DFT results

Calculations on CsCl-type RhIn [Pm-3m, #221] (after r2SCAN structural relaxation) with HSE06 + Boltzmann transport with a constant mean free path (remark: not checked against measurements; the lattice has imaginary phonons at 295 K in one or more functionals) yield a Δρ_⊥/ρ_0 (orbital, averaged over three axes, Bλ = 100 T·nm) of 0.70 %, a Δρ_⊥/ρ_0 (orbital, averaged over three axes, Bλ = 1000 T·nm) of 28 %, an orbital LMR at B × MFP = 100 T nm (mean of three axes) of 0.076 % and an orbital LMR at B × MFP = 1000 T nm (mean of three axes) of 1.7 %.